Calculated properties

Crystal  Space group  Theory  Shear modulus [GPa]  Young's modulus (Y) [GPa]
LuNiAlSi2  I-4m2  r2SCAN  59.3  154
Li6CuSi2  P3m1  PBE  33  80
HfNiSi  Pnma, no. 62  r2SCAN  115  285
CaMoO3  P2_1/c, no. 14  r2SCAN+U  82.2  214